Simulation summary

Q: What does r2SCAN give for Ta₈W₇As₄ (I4/mmm)?
A: The density is 15.55 g/cm^3, the ΔE vs. competing phases is 91 meV atom⁻¹, the atomization energy per atom is 7.14 eV atom⁻¹ and the DOS at the Fermi level is 0.33 per eV per atom.